DFT results

LiB4N4 (301) [C2/m] was studied in r2SCAN+rVV10, where its surface energy per unit area equals 0.38 J/m2. HfTa2N2 [R-3m] was studied in r2SCAN, where its bulk elastic modulus equals 287 GPa. MgBe2S3 [Cmc2_1] was studied in r2SCAN+rVV10, where its density equals 2.30 g/cm³, its energy above the lowest-energy combination of other phases equals 51 meV per atom and its atomisation energy per atom equals 4.48 eV atom⁻¹. Ca2Ti3Ge4 [P2_1/c] was studied in r2SCAN, where its average volume per atom equals 19.1 Å³/atom. ThUO4 [P4/mmm] was studied in r2SCAN, where its heat of formation equals -3.92 eV atom⁻¹. Within r2SCAN, La4Ni15Br [R-3m] is found to have a density of 7.92 g/cm³, an energy above the lowest-energy combination of other phases of 137 meV per atom, an atomisation energy per atom of 4.59 eV atom⁻¹ and a DOS at the Fermi level of 0.51 per eV per atom. BiReO5 [P-1] was studied in r2SCAN+rVV10, where its density equals 7.20 g/cm³ and its atomisation energy per atom equals 5.16 eV atom⁻¹. Cs4Bi2O5 [P2_1/m] was studied in r2SCAN+rVV10, where its density equals 5.90 g/cm³, its energy above the lowest-energy combination of other phases equals 42 meV per atom and its atomisation energy per atom equals 3.53 eV atom⁻¹. Ti3Re2AuHg [P4/mmm] was studied in r2SCAN, where its magnetic moment equals 0.00 Bohr magnetons per atom. Ca2PdAu [P4/mmm] was studied in r2SCAN, where its modulus of elasticity in shear equals 25 GPa and its Young's modulus equals 65 GPa. zinc aluminate spinel was studied in r2SCAN+rVV10, where its heat of formation equals -2.96 eV atom⁻¹. As measured, it has a formation enthalpy of -2067 kJ/mol (cubic). P2O3 [P-1] was studied in HSE06+D3, where its heat of formation equals -1.68 eV atom⁻¹. In the lab, P4O6 (P21/m) shows a formation enthalpy of -1640.1 kJ/mol (298 K). Within r2SCAN, TlMo2O5 [C2/m] is found to have a modulus of elasticity in shear of 41 GPa and a Young's modulus of 103 GPa. Ti3O [P-31c] was studied in r2SCAN+rVV10, where its density equals 4.94 g/cm³, its energy above the lowest-energy combination of other phases equals 7 meV per atom, its atomisation energy per atom equals 5.96 eV atom⁻¹ and its DOS at the Fermi level equals 0.52 per eV per atom. KThPa2O3N3 [C2/m] was studied in r2SCAN+rVV10, where its bulk elastic modulus equals 83 GPa. Within r2SCAN, CdZnIn4Se4S4 [F-43m] is found to have a density of 5.33 g/cm³, an energy above the lowest-energy combination of other phases of 18 meV per atom and an atomisation energy per atom of 3.20 eV atom⁻¹.